According to r2SCAN+rVV10, Sr<sub>2</sub>BN<sub>2</sub>I [R-3m] has a calculated energy band gap of 2.8 eV.
At the DFT-r2SCAN level, Ta<sub>2</sub>V<sub>3</sub>Si [P6<sub>3</sub>/mmc] shows an average volume per atom of 15 Å^3/atom.